First-principles data

Calculations on a gain peak (mostly the O-H stretch of hydrogen-bonded OH bonded to Si) in the infrared difference spectrum (after less before, reacting groups only, field normal to the surface, 20 cm-1 line width) of the step Mg-O-H* + Hf(NMe2)4 → Mg-O-Hf(NMe2)3* + HNMe2 (earlier: MgCp2 binds at O-H and loses Cp as CpH, then H2O replaces the grafted group's Cp with OH, releasing CpH) on low-cristobalite SiO2(101) (single-silanol coverage: 4.9 nm⁻²) (cell covering 1.6 square nanometres) with r2SCAN+rVV10 (remark: such values missed their lab check in r2SCAN+rVV10; other bonds also changed, which the equation doesn't show; the product may have lower forms) yield a harm. freq. of 2782 cm^-1.

Calculations on the band of the antisymmetric C-H stretch of CH3 bonded to Si (6 modes per cell) at the reacting site after the step O-H* + SiMe3(NMe2) → O-SiMe3* + HNMe2 on hydroxylated hexagonal La2O3(0001) at a coverage of 10.0 OH per nm² (cell covering 1.2 square nanometres) with DFT-PBEsol (remark: such values missed their lab check in r2SCAN+rVV10; one of several forms of this termination; the product may have lower forms) yield an intensity-weighted centroid of the harmonic frequencies of 3018 cm^-1.

With DFT-PBEsol, we obtain for Re on W's site next to interstitial H in 2H-WSe2 (P63/mmc) (2H polytype, at the measured lattice, charge 0, C2v symmetry, local vibrational mode: the 3rd highest of 3, a bend or wag of H across its bonds to W and W) a harm. freq. of 814 cm^-1.

Calculations on the band of the antisymmetric C-H stretch of CH3 bonded to Si (the 3rd highest in wavenumber of 3 such; 2 modes per cell) at the reacting site after the step SiMe3(NMe2) → SiMe3* + NMe2* on bare GaN(10-10) (1.0 nm² cell) with DFT-PBEsol (remark: the product may have lower forms) yield an intensity-weighted centroid of the harmonic frequencies of 2971 cm^-1.

Calculations on the band of the Ge-H stretch of GeH2 bonded to Ge (mixed with the antisymmetric Ge-H stretch of GeH2 bonded to two Ge; the higher in wavenumber of 2 such; one mode per cell) at the reacting site after the step Ge2H6(g) → Ge2H5* + H* (at the two atoms of one dimer (bare Si and bare Ge)) on bare Si(001)-2×1 (cell covering 2.4 square nanometres) with DFT-PBEsol (remark: the product may have lower forms) yield a harm. freq. of 2059 cm^-1.

Calculations on the band of the rock of CH3 bonded to C (mixed with the twist of CH2 bonded to C and Zn; the higher in wavenumber of 2 such; one mode per cell) at the reacting site before the step O-H* + O-ZnEt* → (O)2Zn* + C2H6 (earlier: ZnEt2 binds at O-H and loses Et as C2H6) on amorphous InGaZnO4 with a surface OH density of 6.9 nm⁻² (cell covering 1.2 square nanometres) with r2SCAN+rVV10 (remark: such values missed their lab check in r2SCAN+rVV10; one small patch, and a learned potential made the glass) yield a harm. freq. of 1255 cm^-1 and a harmonic band position after H → D exchange of 979 cm^-1.

With DFT-PBEsol, we obtain for the band of the Ti-Cl stretch of Cl bonded to Ti (one mode per cell) at the reacting site after the step TiCl4 → TiCl3* + Cl* on Ru(0001)-(2×2)-O (hcp hollow, 1/4 ML) (cell covering 1.0 square nanometres) (remark: such values missed their lab check in r2SCAN+rVV10; the product may have lower forms) a harm. freq. of 432 cm^-1.

Calculations on a gain peak (mostly the O-H stretch of hydrogen-bonded OH bonded to three Al; the 3rd highest in wavenumber of 3 such) in the infrared difference spectrum (after less before, reacting groups only, field normal to the surface, 20 cm-1 line width) of the step O-H* + SiMe3(NMe2) → O-SiMe3* + HNMe2 on hydroxylated α-Al2O3(1-102) surface with 4.1 terminal and 4.1 bridging OH groups per nm² (cell covering 1.2 square nanometres) with r2SCAN+rVV10 (remark: such values missed their lab check in r2SCAN+rVV10; the product may have lower forms) yield a harm. freq. of 2812 cm^-1.

Calculations on the band of the scissor of NH2 bonded to Si (7 modes per cell) at the reacting site before the step N-H* + HfI4 → N-HfI3* + HI on NH2/NH-terminated β-Si3N4(0001) (6.0 NH2 nm⁻², 6.0 NH nm⁻²) (cell covering 1.5 square nanometres) with DFT-PBEsol (remark: such values missed their lab check in r2SCAN+rVV10) yield an intensity-weighted centroid of the harmonic frequencies of 1449 cm^-1.

With DFT-HSE06, we obtain for interstitial F next to interstitial O in diamond-cubic Ge (Fd-3m) (at the measured lattice, charge +1, Cs symmetry, local vibrational mode: the 3rd highest of 4, mainly a stretch of Ge-F) a harmonic wavenumber for a supercell of 64 lattice sites with single-k-point sampling of 483 cm^-1.

With r2SCAN+rVV10, we obtain for the band of the antisymmetric Hf-O stretch of OH bonded to two Hf (4 modes per cell) at the reacting site after the step O-H* + MoO2Cl2 → O-MoO2Cl* + HCl on hydroxylated monoclinic HfO2(001) (bridging OH density 7.6 nm⁻²) (cell covering 1.1 square nanometres) (remark: such values missed their lab check in r2SCAN+rVV10; the product may have lower forms; less sure, as it couples to atoms that were held) an intensity-weighted centroid of the harmonic frequencies of 519 cm^-1 and a harmonic band position after H → D exchange of 507 cm^-1.

Calculations on the band of the bend of CH bonded to two C and Ir (mixed with the C-C stretch of CH bonded to two C and Ir; the 3rd highest in wavenumber of 5 such; 2 modes per cell) at the reacting site before the step C5H5* + H* → CpH (earlier: CpH dissociates at a bond to H) on bare iridium (111) substrate (cell covering 1.0 square nanometres) with DFT-PBEsol (remark: such values missed their lab check in r2SCAN+rVV10) yield an intensity-weighted centroid of the harmonic frequencies of 1029 cm^-1.

With RPBE at r2SCAN's lattice, we obtain for O_{i} in InP (charge 0, C1 but nearly Cs symmetry, local vibrational mode: the 3rd highest of 5 found about its light atoms, mostly of atoms other than the defect's O) (remark: the defect has a further local mode, which wasn't calculated; may lie within the host's longitudinal optical band) a harmonic wavenumber for a supercell of 64 lattice sites with single-k-point sampling of 354 cm^-1.

Calculations on the Sc_{Al}-B_{Al} associate in AlN (charge +1, Cs symmetry, local vibrational mode: the 2nd highest of 2) with RPBE at r2SCAN's lattice yield a harm. freq. of 967 cm^-1.

With DFT-PBEsol, we obtain for the band of the torsion of CH3 bonded to N (mixed with the In-N stretch of N bonded to two C and In; skeletal bend at N bonded to two C and In; one mode per cell) at the reacting site after the step SiMe3(NMe2) → SiMe3* + NMe2* on clean InAs(110) slab (cell covering 1.6 square nanometres) (remark: the product may have lower forms) a harm. freq. of 287 cm^-1.

Calculations on the band of the in-plane vibration of H bonded to three Mo (mixed with the up-and-down vibration of H bonded to three Mo; the lower in wavenumber of 2 such; one mode per cell) at the reacting site after the step AlHMe2 → AlMe2* + H* on bare molybdenum (110) substrate (cell covering 1.1 square nanometres) with rev-vdW-DF2 (remark: such values missed their lab check in r2SCAN+rVV10; the product may have lower forms) yield a harm. freq. of 651 cm^-1.